Simulation summary

DFT (r2SCAN) predicts that substitutional As on the Si site (site 1 of 2) in keatite (SiO2) (substituted fraction x = 1/12) has a substitution energy E_sub of 6.86 eV.
OFR2 predicts that substitutional Al on the Ag site in 3R-AgInO2 (substituted fraction x = 1/16) (remark: doubtful: it includes the strain energy of another functional's geometry) has a substitution energy E_sub of -1.50 eV.
r2SCAN+SOC predicts that substitutional Ru on the Y site in cubic YB6 (space group Pm-3m, no. 221) (substituted fraction x = 1/8) has a substitution energy E_sub of 4.97 eV.
DFT (PBEsol) predicts that substitutional Co on the Ni site (11-fold site) in orthorhombic VNi (space group Pnma, no. 62) (substituted fraction x = 1/16) has a substitution energy E_sub of -0.10 eV.
DFT (PBEsol) predicts that substitutional Sb on the Bi site in orthorhombic Cu4Sn3Bi (space group Pmm2, no. 25) (substituted fraction x = 1/4) has a substitution energy E_sub of -0.29 eV.
DFT (PBEsol) gives substitutional Fe on the Ni site in cubic HfCoNiIn (space group F-43m, no. 216) (substituted fraction x = 1/8) a substitution energy E_sub of 0.43 eV.
DFT (r2SCAN) gives substitutional Zn on the Si site in tau4-FeAl3Si2 (space group Pbcn, no. 60) (substituted fraction x = 1/8) a substitution energy E_sub of 0.44 eV.
r2SCAN+SOC gives substitutional Cu on the Ag site in hexagonal Ag2V3S6Te (space group P-62m, no. 189) (substituted fraction x = 1/6) (remark: doubtful: it includes the strain energy of another functional's geometry) a substitution energy E_sub of 0.45 eV.
MACE-MPA-0 (machine-learned potential) gives substitutional Si on the As site (site 1 of 2) in tetragonal ordered In0.4Al0.6P0.2As0.8 (space group I-4m2, no. 119) (substituted fraction x = 1/12) a substitution energy E_sub of 1.41 eV.
DFT (PBEsol) gives substitutional I on the Br site (site 2 of 3) in monoclinic La4AuBr5 (space group C2/m, no. 12) (substituted fraction x = 1/15) (remark: doubtful: it relaxed to a cell whose proportions differ from the given one's by over 8%) a substitution energy E_sub of 0.45 eV.
rev-vdW-DF2 gives As substituting for S (site 1 of 6) in Cd7HgS6Te2 (space group P3m1) (1 in 18) (remark: doubtful: it includes the strain energy of another functional's geometry) a substitution energy E_sub of 2.21 eV.
DFT (r2SCAN) predicts that substitutional vanadium on the Al site in ZnAl2O4 spinel (substituted fraction x = 1/8) has a substitution energy E_sub of 2.01 eV.
hybrid DFT (HSE06) predicts that substitutional Pb on the Si site in MgSiO3 post-perovskite (space group Cmcm, no. 63) (substituted fraction x = 1/6) (remark: doubtful: it includes the strain energy of another functional's geometry) has a substitution energy E_sub of 7.97 eV.
hybrid DFT (HSE06) gives In substituting for Ta in C15 TaV2 (space group Fd-3m) (1 in 8) a substitution energy E_sub of 0.84 eV.
DFT (PBEsol) gives In substituting for Hg in Cd3HgTe4 (space group Amm2) (1 in 4) (remark: doubtful) a substitution energy E_sub of 0.06 eV.
DFT (PBEsol) predicts that substitutional Al on the Cd site (next to 4 Te) in tetragonal ordered Cd0.8Zn0.2Se0.2Te0.8 (space group I-4m2, no. 119) (substituted fraction x = 1/20) (remark: doubtful) has a substitution energy E_sub of 0.66 eV.
r2SCAN+rVV10 predicts that substitutional Mg on the Li site in orthorhombic LiH2AsOF6 (space group Imma, no. 74) (substituted fraction x = 1/4) (remark: doubtful: it includes the strain energy of another functional's geometry) has a substitution energy E_sub of -0.20 eV.
r2SCAN+SOC gives substitutional Ge on the Si site in tetragonal Nb5Cu4Si4 (space group I4/m, no. 87) (substituted fraction x = 1/12) (remark: doubtful: it includes the strain energy of another functional's geometry) a substitution energy E_sub of 0.53 eV.
r2SCAN+rVV10 predicts that substitutional Re on the Ti site in ramsdellite TiO2 (space group Pnma, no. 62) (substituted fraction x = 1/8) has a substitution energy E_sub of 5.90 eV.
DFT (PBEsol) gives substitutional Ge on the Si site (9-fold site) in hexagonal BaRh6Si4 (space group P-6m2, no. 187) (substituted fraction x = 1/12) a substitution energy E_sub of 1.00 eV.
SCAN gives substitutional Sb on the Si site in monoclinic HfGe2SiO8 (space group Pm, no. 6) (substituted fraction x = 1/4) (remark: doubtful: it includes the strain energy of another functional's geometry) a substitution energy E_sub of 5.09 eV.
hybrid DFT (HSE06) gives substitutional Pb on the Ag site (site 3 of 3) in tetragonal Ca2Ag4ZnAl3 (space group P-4m2, no. 115) (substituted fraction x = 1/16) a substitution energy E_sub of -0.15 eV.
r2SCAN+SOC gives substitutional Ta on the Al site (6-fold site) in delta-Pd2Al3 (space group P-3m1, no. 164) (substituted fraction x = 1/27) (remark: doubtful: it includes the strain energy of another functional's geometry) a substitution energy E_sub of 2.53 eV.
PET-OMat-S (machine-learned potential) predicts that substitutional Zn on the Pd site (next to 4 Pd and 8 Pt) in monoclinic IrPt4Pd3 (space group C2/m, no. 12) (substituted fraction x = 1/12) has a substitution energy E_sub of -1.15 eV.